tetragonal CoPd (space group P4/mmm, tetragonal); PET-OMat-S (machine-learned potential); atomic volume 13.3 Å³/atom
cubic Ba2GaO6Os (space group Fm-3m, cubic); MACE-MPA-0 (machine-learned potential) (remark: not the ground state); bulk modulus 133 GPa
CdHgTe2 (space group P3m1), P3m1 order with 12% unlike pairs; Stillinger-Weber (force field); atomic volume 33.8 Å³/atom
rhombohedral AgCu2Ni (space group R-3m, rhombohedral); WC; net magnetization 0.00 μ_B/atom